ordered MgS0.5Te0.5 (P3m1, #156), under biaxial strain of +1.5% in the (0001) plane by HSE06 hybrid DFT → calculated smallest direct gap 2.438 eV, energy relative to the unstrained cell 3.007 meV/atom, mean in-plane stress, positive in tension 1.108 GPa
GaBNAs (P-6m2, #187), under biaxial strain of -1% in the (0001) plane by LC-ωPBE → calculated smallest direct gap 4.316 eV
LuGaAl2Se6 (R3m, #160) by HISS → calculated smallest direct gap 1.791 eV
MgLu2SnO6 (R-3, #148) by HSE06 hybrid DFT → calculated smallest direct gap 5.654 eV
ordered AlP0.6As0.2Sb0.2 (R3m, #160) by WC (remark: doubtful: the gap is so narrow that the bands may be crossed or inverted) → calculated smallest direct gap 0.719 eV
NaNO3 (Pmmn) by DSH → calculated smallest direct gap 8.717 eV
Ca2GeSe3 (P-3m1, #164), lattice fixed to that of Ca2SnSe3 by r2SCAN meta-GGA → calculated smallest direct gap 1.874 eV
CaGaAlSe2S2 (P21, #4), under biaxial strain of +1.6% in the (010) plane by r2SCAN+D3(BJ)-ATM → calculated smallest direct gap 1.794 eV